[DFT-r2SCAN] ScHf2N2 (Immm, No. 71): formation energy = -1.59 eV/atom
[r2SCAN+rVV10] BaAl2Te2Se2 (Cccm, No. 66): formation energy = -1.27 eV/atom
[DFT-r2SCAN] Th2C (R-3m, No. 166): formation energy = -0.26 eV/atom
[DFT-r2SCAN] W3P (I-42m, No. 121): formation energy = -0.11 eV/atom
[DFT-r2SCAN] Ba4LaO5 (I4, No. 79): formation energy = -2.83 eV/atom
[r2SCAN+rVV10] tetragonal BaO2 (I4/mmm, No. 139): formation energy = -2.17 eV/atom [observed: formation enthalpy -634 kJ/mol (298 K)]
[DFT-r2SCAN] HfSe2S (P2_1/m, No. 11): formation energy = -1.26 eV/atom
[DFT-r2SCAN] Cr23C6-type Fe23B6 (Fm-3m, No. 225): formation energy = -0.12 eV/atom